First-principles data

Hf-site Sn (Sn_{Hf}) in monoclinic HfO2 [P2_1/c] was studied in PBE0, where its metastable ε(0/−1) − Ev equals 5.17 eV and its metastable ε(−1/−2) − Ev equals 4.71 eV.